Calculated properties

crystal, symmetry, method, volume [Å³/atom]
Na6CS, "R-3m, #166", AM05, 19.9
BiAuSe2, "P3m1, #156", PBE+D3(BJ), 28.8